DFT results

formula, space group, functional, bulk modulus [GPa]
Na2Te4O9, P-1, DFT (r2SCAN), 31
Cr2Pd9Au, P4/mmm, DFT (r2SCAN), 171